Calculations on Ga3AlN4 (P3m1) (+1.6% uniaxial strain along [0001]) with GFN1-xTB (tight binding) yield an E(ε) − E(0) of 1.779 meV/atom and an applied uniaxial stress (σ > 0 for tension) of 2.737 GPa.